compound; space group; functional; result
trigonal InTiTaO6; P-31c, no. 163; r2SCAN meta-GGA; "electric field gradient Vzz at O 4.67 ×10²¹ V/m²; electric field gradient asymmetry η at the oxygen nucleus 0.42; O NQCC (absolute value) 2.89 MHz; maximum oxygen nuclear quadrupole resonance (NQR) frequency 0.840 MHz"
Fr2NaInBi2; Ibam; r2SCAN+rVV10; "electric field gradient Vzz at Fr -7.82 ×10²¹ V/m²; electric field gradient asymmetry η at the francium nucleus 0.24; electric field gradient Vzz at Na 0.69 ×10²¹ V/m²; electric field gradient asymmetry η at the sodium nucleus 0.22; Na NQCC (absolute value) 1.73 MHz; maximum sodium nuclear quadrupole resonance (NQR) frequency 0.873 MHz"
MgBeTe2; I-42d; r2SCAN+rVV10; "electric field gradient Vzz at Mg 0.62 ×10²¹ V/m²; electric field gradient asymmetry η at the magnesium nucleus 0.00; Mg NQCC (absolute value) 2.98 MHz; maximum magnesium nuclear quadrupole resonance (NQR) frequency 0.893 MHz; electric field gradient Vzz at Be -0.02 ×10²¹ V/m²; electric field gradient asymmetry η at the beryllium nucleus 0.00"
RbKB2Br8; R-3; r2SCAN+rVV10; "electric field gradient Vzz at Rb -1.54 ×10²¹ V/m²; electric field gradient asymmetry η at the rubidium nucleus 0.00; Rb NQCC (absolute value) 4.96 MHz; maximum rubidium nuclear quadrupole resonance (NQR) frequency 2.48 MHz; electric field gradient Vzz at K -0.196 ×10²¹ V/m²; electric field gradient asymmetry η at the potassium nucleus 0.00"
Zr5Co3; P63/mcm; r2SCAN meta-GGA; "electric field gradient Vzz at Co 2.45 ×10²¹ V/m²; electric field gradient asymmetry η at the cobalt nucleus 0.40; Co NQCC (absolute value) 24.9 MHz; maximum cobalt nuclear quadrupole resonance (NQR) frequency 5.24 MHz"
rhombohedral BaPtAl4Ge2; R-3m, no. 166; r2SCAN meta-GGA; "electric field gradient Vzz at Ba -5.64 ×10²¹ V/m²; electric field gradient asymmetry η at the barium nucleus 0.00; Ba NQCC (absolute value) 32.2 MHz; maximum barium nuclear quadrupole resonance (NQR) frequency 16.1 MHz; electric field gradient Vzz at Ge -1.90 ×10²¹ V/m²; electric field gradient asymmetry η at the germanium nucleus 0.00"
orthorhombic Na2ZnSe2; Ibam, no. 72; r2SCAN meta-GGA; "electric field gradient Vzz at Na -0.73 ×10²¹ V/m²; electric field gradient asymmetry η at the sodium nucleus 0.45; Na NQCC (absolute value) 1.85 MHz; maximum sodium nuclear quadrupole resonance (NQR) frequency 0.954 MHz; electric field gradient Vzz at Zn 0.60 ×10²¹ V/m²; electric field gradient asymmetry η at the zinc nucleus 0.97"
FrSc5S8; C2/m; r2SCAN meta-GGA; "electric field gradient Vzz at Fr 20.5 ×10²¹ V/m²; electric field gradient asymmetry η at the francium nucleus 0.57"
monoclinic Cs3BAs2; C2/c, no. 15; r2SCAN+rVV10; "electric field gradient Vzz at B -2.57 ×10²¹ V/m²; electric field gradient asymmetry η at the boron nucleus 0.01; B NQCC (absolute value) 2.53 MHz; maximum boron nuclear quadrupole resonance (NQR) frequency 1.26 MHz; electric field gradient Vzz at As -3.04 ×10²¹ V/m²; electric field gradient asymmetry η at the arsenic nucleus 0.57"
cubic Rb4CoH6; Im-3m, no. 229; r2SCAN meta-GGA; "electric field gradient Vzz at Rb -15.2 ×10²¹ V/m²; electric field gradient asymmetry η at the rubidium nucleus 0.00; Rb NQCC (absolute value) 49.2 MHz; maximum rubidium nuclear quadrupole resonance (NQR) frequency 24.6 MHz; electric field gradient Vzz at Co 0.00 ×10²¹ V/m²; electric field gradient Vzz at H 0.93 ×10²¹ V/m²"
orthorhombic CaLaSn2; Amm2, no. 38; r2SCAN meta-GGA; "electric field gradient Vzz at Ca 0.25 ×10²¹ V/m²; electric field gradient asymmetry η at the calcium nucleus 0.04; Ca NQCC (absolute value) 0.246 MHz; maximum calcium nuclear quadrupole resonance (NQR) frequency 0.053 MHz; electric field gradient Vzz at La -5.09 ×10²¹ V/m²; electric field gradient asymmetry η at the lanthanum nucleus 0.33"
Ho2BiO2; I4/mmm; r2SCAN meta-GGA; "electric field gradient Vzz at Bi -81.9 ×10²¹ V/m²; electric field gradient asymmetry η at the bismuth nucleus 0.00; Bi NQCC (absolute value) 836 MHz; maximum bismuth nuclear quadrupole resonance (NQR) frequency 139 MHz; electric field gradient Vzz at O 1.05 ×10²¹ V/m²; electric field gradient asymmetry η at the oxygen nucleus 0.00"
monoclinic Tl2PbUSe4; P2/m, no. 10; r2SCAN+rVV10; "electric field gradient Vzz at Pb 2.55 ×10²¹ V/m²; electric field gradient asymmetry η at the lead nucleus 0.08"
monoclinic IrBiAs; P2_1/c, no. 14; r2SCAN meta-GGA; "electric field gradient Vzz at Bi 26.2 ×10²¹ V/m²; electric field gradient asymmetry η at the bismuth nucleus 0.82; Bi NQCC (absolute value) 267 MHz; maximum bismuth nuclear quadrupole resonance (NQR) frequency 41.9 MHz; electric field gradient Vzz at As -10.0 ×10²¹ V/m²; electric field gradient asymmetry η at the arsenic nucleus 0.47"
triclinic RbSnSeS2; P-1, no. 2; r2SCAN+rVV10; "electric field gradient Vzz at Rb 2.34 ×10²¹ V/m²; electric field gradient asymmetry η at the rubidium nucleus 0.19; Rb NQCC (absolute value) 7.57 MHz; maximum rubidium nuclear quadrupole resonance (NQR) frequency 3.81 MHz; electric field gradient Vzz at Sn -6.04 ×10²¹ V/m²; electric field gradient asymmetry η at the tin nucleus 0.61"
Ra2Ca(BO3)2; C2/m; r2SCAN meta-GGA; "electric field gradient Vzz at B 2.65 ×10²¹ V/m²; electric field gradient asymmetry η at the boron nucleus 0.02; B NQCC (absolute value) 2.61 MHz; maximum boron nuclear quadrupole resonance (NQR) frequency 1.30 MHz"